Simulation summary

MACE-MPA-0 (machine-learned potential) run on CoRuMnSi (F4̄3m, No. 216), (110) surface, 8.1-Å-thick slab finished: surface formation energy = 2.01 J m-2
SOGGA run on Nb2V3Mo2 (R-3m), (0001) surface, 12.5 Å film (remark: doubtful: it includes the strain energy of another functional's geometry) finished: surface formation energy = 3.13 J m-2